GGA-PBEsol run on GaAlO3 (R3) finished: E_f = -2.54 eV atom⁻¹
DFT-LDA run on SrWO4 (I41/amd) (remark: doubtful: it includes the strain energy of another functional's geometry) finished: E_f = -2.89 eV atom⁻¹ [measured: SrWO4 (I41/a): formation enthalpy -398.3 kcal/mol (298 K)]
GGA-PBEsol run on LaBiAl2O6 (Fm-3m) finished: E_f = -2.80 eV atom⁻¹
GGA-PBE run on HfWCGe (R3m) (remark: doubtful: it includes the strain energy of another functional's geometry) finished: E_f = -0.34 eV atom⁻¹
PET-OMAD-S (machine-learned potential) run on Cd4S3Te (R-3m) finished: E_f = -0.45 eV atom⁻¹
GGA-PBEsol run on SiSn (P63mc) finished: E_f = 0.15 eV atom⁻¹
GGA-PBE run on In3GaAs2P2 (P-4m2) finished: E_f = -0.25 eV atom⁻¹
GGA-PBEsol run on SiSnO4 (P-4m2) finished: E_f = -1.85 eV atom⁻¹
SevenNet-0 (machine-learned potential) run on SnMgO2 (P4mm) (remark: doubtful: it includes the strain energy of another functional's geometry) finished: E_f = -1.76 eV atom⁻¹
MACE-MPA-0 (machine-learned potential) run on Ga2AsBr (P-6m2) (remark: doubtful: it includes the strain energy of another functional's geometry) finished: E_f = -0.24 eV atom⁻¹
MACE-MPA-0 (machine-learned potential) run on Zr2Nb4C3N3 (P3m1) finished: E_f = -0.93 eV atom⁻¹
revPBE run on HfW2TiO8 (Cmm2) finished: E_f = -2.37 eV atom⁻¹
WC run on La2RuAlO6 (P4/mmm) (remark: doubtful: it includes the strain energy of another functional's geometry) finished: E_f = -2.92 eV atom⁻¹
PBE+D3(BJ) run on LiAg2Sb (Fm-3m) finished: E_f = -0.23 eV atom⁻¹
DFT-LDA run on TiIn (P4/mmm) (remark: doubtful: it includes the strain energy of another functional's geometry) finished: E_f = -0.22 eV atom⁻¹
r2SCAN+rVV10 run on Nb2ZrC (P63/mmc) (remark: doubtful: it includes the strain energy of another functional's geometry) finished: E_f = -0.37 eV atom⁻¹
r2SCAN meta-GGA run on Ba3ZrTi2O9 (P-3m1) finished: E_f = -3.47 eV atom⁻¹
PET-OMat-S (machine-learned potential) run on TaCr5N6 (Cm) finished: E_f = -0.65 eV atom⁻¹
PET-MAD-S 1.6 (machine-learned potential) run on Ga2AlPSb2 (P3m1) finished: E_f = -0.26 eV atom⁻¹
DFT-LDA run on Cr4OS3Br4 (Pmm2) finished: E_f = -1.04 eV atom⁻¹
GGA-PBEsol run on SrSnHf2O6 (P4/mmm) finished: E_f = -3.00 eV atom⁻¹
PBE+U run on K2CdCoF6 (C2) finished: E_f = -2.67 eV atom⁻¹
GGA-PBE run on PbHfO3 (Imma) finished: E_f = -2.58 eV atom⁻¹
GGA-PBEsol run on NbZrO4 (P-4m2) finished: E_f = -2.99 eV atom⁻¹
BLYP run on FeCo3PtNi3 (P-4m2) finished: E_f = -0.04 eV atom⁻¹
WC run on In2Ga3Sb3N8 (Pm) (remark: doubtful: it includes the strain energy of another functional's geometry) finished: E_f = 0.12 eV atom⁻¹
SCAN run on Sr2STe (R-3m) (remark: doubtful: it includes the strain energy of another functional's geometry) finished: E_f = -2.17 eV atom⁻¹
PBE+D3(BJ) run on Ti2Pt3SSe9 (P3m1) finished: E_f = -0.67 eV atom⁻¹
PET-OMat-S+D3(BJ) (machine-learned potential) run on AlB3P4 (P-6m2) finished: E_f = 0.47 eV atom⁻¹
GGA-PBE run on In4Ga4Se6TeS (Amm2) finished: E_f = -0.47 eV atom⁻¹
r2SCAN meta-GGA run on Hf3O (R-3c) finished: E_f = -1.46 eV atom⁻¹
GGA-PBEsol run on 6H-SiC, initialized in the P63mc phase (remark: doubtful: it includes the strain energy of another functional's geometry) finished: E_f = -0.26 eV atom⁻¹ [measured: formation enthalpy -65.2 kJ/mol, or -0.338 eV/atom (6H, 298 K)]